Task: estimate the r2SCAN on r2SCAN+rVV10 geometries result for an O atom (bonded to C and Al, and to Zn of the surface) of intact adsorbed AlMe2(OiPr) on bare non-crystalline InGaZnO4 (surface coverage 0.86 nm⁻²) (remark: one small patch, and a learned potential made the glass).
Answer: Bader charge of O (ground state) -1.33 e, Bader charge of O (with the core hole, counting its charge) -0.79 e and adsorbate's gain of Bader electrons with the core hole (which overstates the charge transfer) 0.20

Q: What does harmonic transition-state theory on RPBE//rev-vdW-DF2 give for *SiIN(CH3)2 → *N(CH3)2 + *SiI on the Si-terminated (112) facet of tetragonal-phase MoSi2?
A: The log10 of the forward rate constant in s⁻¹ (200 °C) is 12.2, the log10 of the forward rate constant in s⁻¹ (300 °C) is 12.3 and the log10 of the forward rate constant in s⁻¹ (400 °C) is 12.5.

Task: estimate the RPBE//r2SCAN+rVV10 result for the reaction Al(OCH3)* + F* + CH3OH(g) → Al(OCH3)2* + HF(g) at a top Al atom (originally bonded to 3 F and 3 O) on fluorinated α-Al2O3(0001), with 10.2 F per nm² (in a rebuilt form of the surface, 1.37 nm² cell) (remark: not checked against measurements; the starting site has a lower form; the surface has many rebuilt forms, and lower ones may exist).
Answer: reaction energy of the ligand's uptake 0.17 eV

Q: What does PBE0-D3(BJ)//ωB97X-D3(BJ) give for the gas-phase dissociative ionization e⁻ + InHMeCl → InMeCl⁺ + H + 2 e⁻ (remark: not checked against measurements)?
A: The thermochemical threshold energy at 0 K is 9.70 eV.

Q: What does DFT (r2SCAN) give for an O monovacancy next to an O monovacancy in monoclinic Ga2O3 (on O bonded to 3 Ga at 1.91 Å on average and O bonded to 4 Ga at 2.01 Å on average, magnetization 1 μB per cell at charge +3 and 0 μB per cell at charge +2, not the lowest-energy form at charge +2) (remark: one charge is never the lowest (negative U); the pair isn't bound at some charges)?
A: The mass-weighted displacement ΔQ between the charge states (+3/+2) is 5.17 amu^½ Å and the largest displacement of an atom between the charge states (+3/+2) is 0.53 Å.

Task: estimate the harmonic transition-state theory on RPBE//rev-vdW-DF2 result for the loss of one H atom from adsorbed CH3CO to the W(110) surface, leaving CH2CO* and H*.
Answer: log10 of the forward rate constant in s⁻¹ (200 °C) 8.2, log10 of the forward rate constant in s⁻¹ (300 °C) 8.9, log10 of the forward rate constant in s⁻¹ (400 °C) 9.4 and log10 of the backward rate constant in s⁻¹ (300 °C, per site at unit coverages) 7.3

Q: What does DFT (r2SCAN) give for the Ti-N pair (Ti on Al's site and interstitial N) in cubic Al (space group Fm-3m, No. 225) (108-site cell, d_pair = 1.92 Å, 3 host neighbors in common, CN(N–Al) = 3) (remark: not checked against measurements; the interaction reaches far, so further shells and periodic images may matter)?
A: The binding energy (positive if they attract) is -0.138 eV.

Task: estimate the r2SCAN+rVV10 result for the etch step (*Ge)2(*SiCl)SiCl + Cl(g) → (*Ge)2SiCl2 + *SiCl• (Cl• breaking the Si-Si dimer bond; Ge in place of two of the site's Si neighbours) on Si(100)-(2×1):Cl with one Cl on each dimer atom (lateral cell area of 1.18 nm²) (remark: this method missed its lab check on barriers; its electronic state is in doubt; other bonds change too; semilocal DFT tends to lower or remove radicals' barriers; the etchant has already bound at the start; the path was followed in a higher electronic state; the saddle may be that of another motion; without the halogen atom's spin-orbit coupling).
Answer: transition-state energy (relative to the separated reactants) -1.09 eV